First-principles data

PET-OMAD-S (machine-learned potential) run on BaCaIrGa (space group No. 160), neutral antisite Ga on the Ir sublattice, 28-atom cell, from the pure elements finished: formation energy = 0.2 eV
HSE06+D3(BJ) run on NbSnS₂Se₂ (space group No. 12), two-dimensional crystal, 2 layers finished: work function = 5.6 eV
r²SCAN run on Ti₂O₃ (titanium(III) oxide), (112̄0)-oriented film, about 8 Å thick, with Se for the outermost O finished: calculated band gap = 0.0 eV
MGGAC run on CuO (cupric oxide) (space group No. 131), substitutional Ge impurity at the O site, 1 in 16 finished: density of states within about 0.4 eV of the Fermi level = 0.506 states/eV per atom
r2SCAN+D3(BJ) run on WMo₂Se₆ (space group No. 8), two-dimensional crystal, 1 layer finished: electron affinity = 3.9 eV
HSE run on TiCu2Al (space group Fm-3m), Ag substituting for Cu, 1 in 16 finished: density of states within about 0.4 eV of the Fermi level = 0.320 states/eV per atom
r²SCAN run on Sc₂SiGeO₇ (space group No. 74) finished: onset of strong absorption (10 per μm) = 5.156 eV, reflectance at 589 nm = 12.49 %, refractive index at 589 nm = 2.093, extinction coefficient at 589 nm = 0.000, refractive index at 193 nm = 2.458, extinction coefficient at 193 nm = 1.006
r²SCAN run on Hf₃S (space group No. 82) finished: density = 12.58 g/cm³, mean distance to the nearest neighbour = 2.641 Å, lattice constant a = 10.75 Å, lattice constant c = 5.190 Å, mean distance from S to its 9 nearest neighbours = 2.744 Å
GAM run on gray arsenic (space group No. 166), two-dimensional crystal, 1 layer finished: electron affinity = 3.6 eV
SevenNet-0 (machine-learned potential) run on Y₉In₃N₂ (space group No. 164), substitutional Cl impurity at the N site, 1 in 4 finished: substitution energy = 1.6 eV
HSE run on BaSrCa₂Cu (space group No. 10), substitutional La impurity at the Ba site, 1 in 6 finished: density of states within about 0.4 eV of the Fermi level = 0.876 states/eV per atom
GGA-PBEsol run on HfSnO₄ (space group No. 47), neutral vacancy on the O sublattice (next to 1 Hf and 2 Sn), 24-atom cell finished: mean outward shift of the defect site's first shell of neighbours = -0.026 Å, largest shift of a host atom = 0.270 Å